First-principles data

[HSEsol] m-hafnia, hafnium interstitial, in its lowest form at each charge (remark: the supercell may bias an open shell's anisotropy; not checked against measurements): slope of defect formation energy vs. (001) biaxial tensile strain, charge state +3, Fermi level at VBM = -222 meV/%, strain sensitivity of the charged-state formation energy at the VBM, q = +3, uniaxial tensile stress along [100], signed per unit tensile strain = -12 meV/%